DFT results

When neutral antisite molybdenum on the tellurium sublattice (Mo_Te) (site 5 of 6) in ordered W0.25Mo0.75Se0.5Te1.5 (space group Cm, No. 8) (24-atom cell, chemical potentials of the pure elements) is calculated with r2SCAN+rVV10, the energy of formation is 4.32 eV.
When neutral interstitial krypton (Kr_i) in RbLiTeCl6 (space group P312, No. 149) (27-atom cell, chemical potentials of the pure elements) is calculated with DFT-r2SCAN, the energy of formation is 0.42 eV.
When a neutral tellurium monovacancy (V_Te) in La5InTe4 (space group I4/m, No. 87) (30-atom cell, chemical potentials of the pure elements) is calculated with optB88-vdW, the energy of formation is 4.22 eV.
When a neutral O interstitial in Sc4TeSe3 (space group Pmmm) (32-atom cell, from the pure elements) is calculated with OFR2 (remark: doubtful: it includes the strain energy of another functional's geometry), the energy of formation is -4.34 eV.
When neutral antisite aluminum on the platinum sublattice (Al_Pt) in Mo3Co2PtAl2 (space group Pm, No. 6) (32-atom cell, chemical potentials of the pure elements) is calculated with optB88-vdW (remark: doubtful: it includes the strain energy of another functional's geometry), the energy of formation is 0.94 eV.
We ran r2SCAN+D3(BJ)-ATM on a neutral arsenic monovacancy (V_As) (6-fold site) in CaRh6As4 (space group P-6m2, No. 187) (33-atom cell, chemical potentials of the pure elements) and found that its energy of formation is 2.96 eV.
When a neutral platinum monovacancy (V_Pt) in PtAl3 (space group Cmcm, No. 63) (Al-rich environment, 32 atoms per supercell) is calculated with DFT-PBEsol, the energy of formation is 1.14 eV.
When neutral antisite barium on the calcium sublattice (Ba_Ca) in ordered Ba0.875Ca0.125 (space group Fm-3m, No. 225) (Ba-rich environment, 32 atoms per supercell) is calculated with DFT-r2SCAN, the energy of formation is 0.21 eV.
We ran MACE-MPA-0 (machine-learned potential) on neutral antisite indium on the copper sublattice (In_Cu) in Cu4InSb (space group F-43m, No. 216) (24-atom cell, chemical potentials of the pure elements) and found that its energy of formation is 0.50 eV.
We ran DFT-r2SCAN on a neutral Ca vacancy in Ca2ZnGa4Al3 (space group P-4m2) (30-atom cell, from the pure elements) and found that its energy of formation is 2.62 eV.
When a neutral magnesium monovacancy (V_Mg) in ordered Mg0.25Cd0.5Hg0.25S (space group P3m1, No. 156) (32-atom cell, chemical potentials of the pure elements) is calculated with DFT (LDA), the energy of formation is 5.79 eV.
We ran DFT-HSE06 on a neutral phosphorus monovacancy (V_P) (site 3 of 6) in ordered In0.5Al0.5P (space group Pmm2, No. 25) (24-atom cell, chemical potentials of the pure elements) (remark: doubtful: it includes the strain energy of another functional's geometry) and found that its energy of formation is 3.60 eV.
We ran DFT-HSE06 on neutral interstitial hydrogen (H_i) in ordered GaP0.5Sb0.5 (space group P1, No. 1) (32-atom cell, chemical potentials of the pure elements) (remark: doubtful: it includes the strain energy of another functional's geometry) and found that its energy of formation is 1.96 eV.
When a neutral O interstitial in Sc3SiC (space group Pm-3m) (40-atom cell, from the pure elements) is calculated with DFT-r2SCAN, the energy of formation is -4.41 eV.
We ran DFT-HSE06 on a neutral vanadium monovacancy (v_V) in Mg2VO3 (space group Immm, No. 71) (48-atom cell, chemical potentials of the pure elements) (remark: doubtful: it includes the strain energy of another functional's geometry) and found that its energy of formation is 2.85 eV.
We ran DFT-r2SCAN on neutral interstitial boron (B_i) in FePd3 (space group P6_3/mmc, No. 194) (Fe-rich environment, 24 atoms per supercell) and found that its energy of formation is 0.21 eV.